formula, space group, method, remark, net spin moment [μB per atom]
AgLa₂CsTe₄, Cmcm, r²SCAN+rVV10, -, 0.00
CsTi2Ta2Ru7Sb6, I-4m2, optB86b-vdW, -, 0.00
Cr₂Fe₂O₉, C2/c, r²SCAN+U+rVV10, -, 0.00
AlGaAu₂O₄, P3̄m1, DFT (r2SCAN), -, 0.00
Nb₃AgO₈, C2/c, DFT (r2SCAN), -, 0.00
Nd2O2S, P-3m1, DFT (r2SCAN), 4f moments left out, 0.00
In₅Rh₄Li, P4/m, r²SCAN+rVV10, -, 0.00
AlFeAc₂O₆, Fm3̄m, DFT (r2SCAN), -, 0.00
K6LiMg4AlSb2As4, C222, r²SCAN+rVV10, -, 0.00
Ti₄PtO₁₀, I4₁/a, r²SCAN+U, -, 0.00
TiAu₂K₂Te₄, I222, r²SCAN+rVV10, -, 0.00
UV₂O₁₀Se, P1̄, r²SCAN+rVV10, -, 0.00